Compound	Space group	Case	Method	Result
CdMnTe2	Pmmm	-	GGA-PBEsol	longest distance from Te to its first shell of neighbours 2.936 Å
V2W2S5Te3	Cm	ε_biax = -2.4% in the (100) plane	r2SCAN+D3(BJ)	longest distance from Te to its first shell of neighbours 2.724 Å; strain normal to the (100) plane 1.557 %